Within r2SCAN, Rb₂NaZn₂H₅C₄O₁₄ (P2₁/c) is found to have a mass per unit volume of 3.21 g/cm3, a decomposition energy (negative if stable) of -7 meV/atom and an atomization energy per atom of 4.68 eV atom⁻¹.
The (130) face of CsHgSbSe₃ (Cmc2₁) was studied in r2SCAN, where its ionization potential equals 4.50 eV.